Computed values

Task: estimate the r²SCAN result for Ba2Br5 (space group Ibam) (-1.5% biaxial strain in the (001) plane).
Answer: a-axis lattice constant 8.533 Å, b-axis lattice constant 16.77 Å, c lattice constant 6.338 Å, ρ 4.938 g cm⁻³, mean distance to the closest neighbouring atom 3.220 Å and min. Br–1NN distance 3.169 Å

Task: estimate the GAM result for HfRu2Ge (space group P4/mmm, No. 123).
Answer: arithmetic mean of the Voigt and Reuss shear moduli 127.9 GPa, aggregate Young's modulus Y (VRH) 318.1 GPa, single-crystal elastic constant C11 357.2 GPa, single-crystal elastic constant C12 120.0 GPa, single-crystal elastic constant C13 139.5 GPa and single-crystal elastic constant C33 347.3 GPa